DFT results

Calculations on orthorhombic BaCuP₂Sr in #36 (+2% biaxial strain in the (001) plane, other dimensions held) with r2SCAN yield an average nearest-neighbor distance of 2.658 Å, a shortest center-to-vertex distance in the Sr coordination polyhedron of 3.118 Å and a maximum first-shell bond length around strontium of 3.422 Å.

With r2SCAN, we obtain for CsRbLa2O4 in P-6m2 a mh* (harmonic average over directions) of 1.631 m_e and a median optical excitation energy of 8.951 eV.

With r2SCAN, we obtain for HfNb2N in Cmc21 a N(E) within ~0.2 eV of EF of 0.594 states/eV per atom.

Calculations on triclinic AlGaSSeTe in #1 (-1.5% biaxial strain in the (100) plane) with PBEsol+SOC yield a calculated E_gap of 1.71 eV.